DFT results

Crystal  Space group  Case  Theory  Result
Pb2TeI2  R-3m  carriers: electrons  PBEsol, with HSE06's band energies  m*_DOS (electrons, HSE06 bands) 0.28 m0
GaAlO3  R3m, rhombohedral  -  DFT-r2SCAN  magnetic moment 0.00 μ_B/atom
BaZn2O3  Cmc21, orthorhombic  -  r2SCAN, of the electrons alone, at long wavelengths  refractive index n 1.997; birefringence 0.030
Li2VWO6  P1, triclinic  -  DFT-r2SCAN  maximum local moment m_max 0.68 μ_B; volume magnetization μ0M 0.00 T; ferromagnetic stabilization energy relative to the lowest competing magnetic order -10 meV per magnetic atom
K16Si7O12  P-43n, cubic  -  DFT-r2SCAN  E_compound − E_competing phases 74 meV atom⁻¹
LiAs3O4Cl2  P1  -  DFT-r2SCAN  ρ 3.66 g/cc; E_compound − E_competing phases 37 meV atom⁻¹; E_coh per atom 3.75 eV per atom
Lu3Al2F15  R-3c  -  r2SCAN, of the electrons alone, at long wavelengths  refractive index n 1.415; birefringence 0.007
Cu3MgS8  R-3, rhombohedral  -  DFT-r2SCAN  lowest plasma energy ħω_p over all polarisations 3.06 eV; fraction of incident solar radiation absorbed by a flat surface 61 %; −ε′/ε″ (633 nm) 0.00; spectral reflectance at 633 nm 7 %; visible light transmittance of a film 10 nm thick 84 %; difference in reflectivity between polarization directions at a wavelength of 633 nm 3 points
NaInTi2O2  P-6m2, hexagonal  -  DFT-r2SCAN  volume 13.6 A^3/atom
MgNi2Be3  P6/mmm, hexagonal  -  DFT-r2SCAN  volume 10.7 A^3/atom
NaLiCdO2  I212121  -  DFT-r2SCAN  calculated Eg^dir 1.59 eV
CsCu2I3  Cmcm, orthorhombic  -  DFT-HSE06  calculated Eg^dir 3.21 eV
LiSrAs  P-6m2, hexagonal  -  DFT-r2SCAN  ρ 3.89 g/cc; E_compound − E_competing phases 90 meV atom⁻¹; E_coh per atom 3.20 eV per atom
KNaSc2O4  R-3m  -  DFT-PBEsol  magnetic moment 0.00 μ_B/atom
LaOs2Al2B  P4/mmm  -  PBEsol with the coupling to phonons  Sommerfeld constant γ 5.26 mJ/(mol K²)
MgS2  Pa-3, cubic  -  r2SCAN+rVV10  formation energy -1.14 eV per atom